Computed values

Task: estimate the DFT (PBE) result for GdCo2Si2 [I4/mmm, no. 139] (-2.4% uniaxial deformation along [001]).
Answer: calculated band gap 0.00 eV

Q: What does r2SCAN meta-GGA give for ordered Sc0.5In0.5N [Pmmn, no. 59]?
A: The calculated band gap is 2.15 eV.

Task: estimate the HSE06@PBE result for B4 ZnO (biaxially strained by -3% in the (11-20) plane).
Answer: calculated band gap 2.47 eV
In the lab, unstrained ZnO (wurtzite, P63mc) shows a band gap of 3.4 eV (300 K).

Q: What does DFT-LDA give for PdPtGeSi [Pm, no. 6] (-3.6% [001] uniaxial strain, lateral dimensions fixed)?
A: The calculated band gap is 0.00 eV.

Q: What does DFT (PBEsol) give for Sr2AlNbO6 [P4/mmm, no. 123]?
A: The calculated band gap is 0.54 eV.

Task: estimate the DFT (PBEsol) result for Ni12LiAl3 [P4/mmm, no. 123].
Answer: calculated band gap 0.00 eV

Q: What does DFT (PBE) give for Sc2BiFeO6 [R3]?
A: The calculated band gap is 1.12 eV.

Task: estimate the r2SCAN meta-GGA result for GdGaAl2O6 [Cm].
Answer: calculated band gap 3.59 eV

Q: What does HSE06@PBE give for InGaAlN3 [Cm, no. 8] (biaxially strained by +3% in the (001) plane)?
A: The calculated band gap is 2.16 eV.

Q: What does DFT (PBE) give for BiPb2NbO6 [Pmm2]?
A: The calculated band gap is 1.60 eV.

Task: estimate the rSCAN result for Bi [Im-3m, no. 229].
Answer: calculated band gap 0.00 eV
Measurements on Bi (phase not stated) find a band gap of 0.8 eV (monolayer, planar honeycomb bonded to SiC(0001), topologically nontrivial gap).

Task: estimate the HSE06@PBE result for CsKH2F4 [I422] (+2.4% biaxial strain in the (001) plane, other dimensions held).
Answer: calculated band gap 8.59 eV

Q: What does r2SCAN+D3(BJ) give for SnReS2Se2 [P3m1] (-2% biaxial strain in the (0001) plane)?
A: The calculated band gap is 0.00 eV.

Q: What does vdW-DF-cx give for PdGeO2 [R-3m, no. 166] (biaxially strained by -2.4% in the (0001) plane)?
A: The calculated band gap is 0.00 eV.

Task: estimate the WC result for YSc3InN5 [R3m, no. 160] (biaxially strained by +3.6% in the (0001) plane).
Answer: calculated band gap 0.45 eV

Task: estimate the DFT (PBEsol) result for rhombohedral Al4C3 [R-3m] (+3% biaxial strain in the (0001) plane, other dimensions held).
Answer: calculated band gap 1.23 eV
Experiment gives unstrained Al4C3 (R-3m) a band gap of 3.0 eV (approximate value).

Task: estimate the SCAN result for wurtzite CdSe (Cmc2₁ starting structure).
Answer: calculated band gap 0.99 eV
Experiment gives it a band gap of 1.7 eV (bulk).

Q: What does PBE0@PBE give for monoclinic HfO2 [P21/c]?
A: The calculated band gap is 6.59 eV.
As measured, it has a band gap of 6.0 eV (monoclinic, approximate).

Task: estimate the DFT-LDA result for ordered Sn0.25Ge0.75Te0.25Se0.75 [Pm, no. 6].
Answer: calculated band gap 0.30 eV

Q: What does PBEsol0 give for rock-salt TlCl [Fm-3m, no. 225]?
A: The calculated band gap is 3.46 eV.
As measured, TlCl (cubic, Pm-3m) has a band gap of 3.2 eV.

Q: What does PBE0@PBE give for Sr2ZrSnO6 [I4/m] (+0.75% biaxial strain in the (001) plane)?
A: The calculated band gap is 6.69 eV.

Q: What does DFT (PBE) give for wolframite-type ScTaO4 (-1% uniaxial deformation along [100])?
A: The calculated band gap is 4.08 eV.

Task: estimate the PBE+D4 result for CuAl5S8 thiospinel.
Answer: calculated band gap 1.51 eV

Task: estimate the r2SCAN+rVV10 result for ordered Sc0.6In0.2Ga0.2N [R3m, no. 160].
Answer: calculated band gap 1.48 eV

Task: estimate the DFT (PBEsol) result for CoNiSi2 [Pmc2_1, no. 26] (biaxially strained by -0.8% in the (001) plane).
Answer: calculated band gap 0.00 eV

Q: What does r2SCAN meta-GGA give for LiC12 [P6/mmm]?
A: The calculated band gap is 0.00 eV.
Experiment gives it a band gap of 0 eV (a metal, no gap).

Q: What does HSE06@PBE give for Cd2ZnF6 [Immm, no. 71] (under 12 GPa pressure)?
A: The calculated band gap is 5.43 eV.

Q: What does HSE06 hybrid DFT give for 2H-GaAs?
A: The calculated band gap is 1.32 eV.
In experiments on GaAs (phase not stated), the band gap is 1.43 eV (low-temperature grown).

Task: estimate the HSE06 hybrid DFT result for tetragonal PbTiO3 [P4mm, no. 99] (biaxially strained by -3.6% in the (110) plane).
Answer: calculated band gap 2.93 eV

Task: estimate the PBE+U result for BaSrCuO3 [Imm2].
Answer: calculated band gap 0.00 eV

Task: estimate the DFT (PBEsol) result for La2CuIn [P4/mmm, no. 123] (using the La2CuAl cell parameters).
Answer: calculated band gap 0.00 eV

Task: estimate the PBE0@PBE result for Al2B3N5 [C2, no. 5] (biaxially strained by +3% in the (001) plane).
Answer: calculated band gap 5.24 eV